DFT results

With PET-OMat-S (machine-learned potential), we obtain for La8Bi2Te4SeS [C2/m] a frequency of the lowest Γ-point optical mode (negative values denote imaginary frequencies) of 44.10 cm⁻¹.

With Stillinger-Weber (force field), we obtain for Zn5Se4Te [R3m, rhombohedral] a frequency of the lowest Γ-point optical mode (negative values denote imaginary frequencies) of 39.84 cm⁻¹.

Calculations on C26H26S2 [P-1, triclinic] with r²SCAN+D3(BJ) yield a frequency of the lowest Γ-point optical mode (negative values denote imaginary frequencies) of 51.54 cm⁻¹.

With PBEsol, we obtain for Ta2Ni3 [P4/nmm, tetragonal] a frequency of the lowest Γ-point optical mode (negative values denote imaginary frequencies) of 60.53 cm⁻¹.

With PET-MAD-S 1.6 (machine-learned potential), we obtain for BaSb5O8 [P4/m, tetragonal] a frequency of the lowest Γ-point optical mode (negative values denote imaginary frequencies) of -210.5 cm⁻¹.

With PET-OMat-S (machine-learned potential), we obtain for MnCo5Ga6 [Immm, orthorhombic] a frequency of the lowest Γ-point optical mode (negative values denote imaginary frequencies) of 105.2 cm⁻¹.

Calculations on LiCoC2O6 [R-3, rhombohedral] with PET-OMat-S (machine-learned potential) yield a frequency of the lowest Γ-point optical mode (negative values denote imaginary frequencies) of 237.4 cm⁻¹.

Calculations on BaIn4As2 [C2/m] with PET-OMAD-S (machine-learned potential) yield a frequency of the lowest Γ-point optical mode (negative values denote imaginary frequencies) of 37.47 cm⁻¹.